Calculated properties

CaNi4S2O6 in P-3m1 by DFT-PBEsol (remark: doubtful: the cell and its end members may not have kept one structure) → energy of mixing ΔE_mix (reference states: CaNi4O8 and CaNi4S8, both in space group R-3m) 43.13 meV/atom
CaNi4S4O4 in C2/m, #12 by DFT-r2SCAN (remark: doubtful: the cell and its end members may not have kept one structure) → energy of mixing ΔE_mix (reference states: CaNi4O8 and CaNi4S8, both in space group R-3m) 107.4 meV/atom